Simulation summary

[GGA-PBE] copper aluminium disulphide (space group I-42d), lattice fixed to that of CuAlSe2: avg. NN distance rNN = 2.409 Å, average S-site bond length (4 nearest neighbors) = 2.438 Å
[GGA-PBE] Y2ScAlN4 (space group Pmm2), lattice fixed to that of Y2GaAlN4: avg. NN distance rNN = 2.046 Å, average Sc-site bond length (3 nearest neighbors) = 2.038 Å
[GGA-PBEsol] L12 AuCu3 (space group Pm-3m), strained +0.75% in shear between [110] and [001]: avg. NN distance rNN = 2.631 Å, smallest first-neighbour distance of copper = 2.631 Å, longest Cu bond length in the first coordination shell = 2.645 Å
[LDA] Zr2N2S (space group P6_3/mmc), strained +0.75% in shear between [1-100] and [11-20]: avg. NN distance rNN = 2.238 Å, smallest first-neighbour distance of nitrogen = 2.106 Å, longest N bond length in the first coordination shell = 2.161 Å
[GGA-PBEsol] CoNiGe2Si2 (space group R-3m), strained +3.38% in shear between [1-100] and [0001]: avg. NN distance rNN = 2.342 Å, smallest first-neighbour distance of germanium = 2.329 Å, longest Ge bond length in the first coordination shell = 2.408 Å
[r²SCAN] SnGeBi4Te8, two-dimensional (2D) nanosheet, both in-plane lattice constants changed by +2.4%: avg. NN distance rNN = 3.073 Å, vertical distance between the top and bottom atoms = 10.90 Å, smallest first-neighbour distance of germanium = 3.062 Å, longest Ge bond length in the first coordination shell = 3.070 Å
[GGA-PBEsol] CuAu-ordered Ga2AsP, biaxially strained by -4.5% in the (001) plane, cell otherwise fixed: avg. NN distance rNN = 2.315 Å, smallest first-neighbour distance of arsenic = 2.362 Å, longest As bond length in the first coordination shell = 2.362 Å
[r²SCAN] TaCrN2 (space group Imm2), on the lattice of TaNbN2: avg. NN distance rNN = 2.200 Å, average Cr-site bond length (6 nearest neighbors) = 2.235 Å